formula, symmetry, case, theory, remark, ⁶⁹Ga isotropic hyperfine coupling [MHz], ⁶⁹Ga anisotropic hyperfine parameter b (A∥ = a + 2b) [MHz]
wurtzite gallium nitride, -, "interstitial Li paired with a Li substitutional on Ga (Li_{i}–Li_{Ga}), charge 0, spin 1/2, about Cs symmetry, nucleus: Ga with 4 N at 1.94 to 1.95 Å, 4.37 Å from the atom with the most spin, mean of 2 alike", PBEsol on HSE06 geometries, the isotropic part lacks core polarization, -8.68, 0.74
beta-gallium oxide, C2/m, "Ag substitutional on Ga (Ag_{Ga}), charge -1, spin 1/2, on the Ga site with 6 O at a mean 2.00 Å, about C1 symmetry, nucleus: Ga with 6 O at 1.90 to 2.09 Å, 3.08 Å from the atom with the most spin", PBEsol on HSE06 geometries, the isotropic part lacks core polarization, -12.6, 0.29
zinc-blende gallium arsenide, F-43m, "interstitial H paired with Ga on the As site (H_{i}–Ga_{As}), charge 0, spin 1/2, about Cs symmetry, nucleus: Ga with 3 As at 2.43 to 2.45 Å, 1 Ga at 2.57 Å and 1 H at 2.74 Å, 2.57 Å from the atom with the most spin", DD-PBE0 on HSE06 geometries, the isotropic part lacks core polarization, 278, 58.9